{"compound": "HgIn", "space_group": "R-3m", "method": "r2SCAN+rVV10", "crystal density [g/cm^3]": 10.54, "energy relative to the most stable decomposition products [meV per atom]": -9, "E_coh [eV/atom]": 1.72, "density of states at the Fermi level [per eV per atom]": 0.41}
{"compound": "Ca12Al8Sb15As", "space_group": "Pm", "method": "r2SCAN", "crystal density [g/cm^3]": 4.14, "energy relative to the most stable decomposition products [meV per atom]": 5, "E_coh [eV/atom]": 3.50}
{"compound": "hexagonal nickel nitride", "method": "r2SCAN", "crystal density [g/cm^3]": 8.22, "energy relative to the most stable decomposition products [meV per atom]": 31, "E_coh [eV/atom]": 4.66, "density of states at the Fermi level [per eV per atom]": 0.53, "measured": "Ni3N (hexagonal, P6322): density 7.66 g/cm³"}
{"compound": "RbAg2", "space_group": "P6/mmm", "method": "r2SCAN+rVV10", "crystal density [g/cm^3]": 5.34, "energy relative to the most stable decomposition products [meV per atom]": 190, "E_coh [eV/atom]": 2.20, "density of states at the Fermi level [per eV per atom]": 0.25}